Simulation summary

Compound  Symmetry  System  Method  Remark  Result
RbSO2H  C2/m  neutral Rb vacancy (5-fold site), 40-atom cell, from the pure elements  DFT (r2SCAN)  -  E_f 4.36 eV
SrLa2Ag(110) surface  P4mm, #99  thickness t = 10.6 Å  DFT-PBEsol  -  specific surface energy 0.67 J/m2
Pd2CuAgBr12  C2/m, #12  -  rev-vdW-DF2  -  average DOS within approximately ±0.4 eV of the Fermi level 0.527 states/eV per atom; mixing energy relative to PdCuBr6 and PdAgBr6 in the C2/m structure 1.651 meV atom⁻¹
Li2ReBr6  P-31m, #162  isolated sheet, 2 ML  r²SCAN+rVV10  not the ground state  electron affinity (EA) 4.99 eV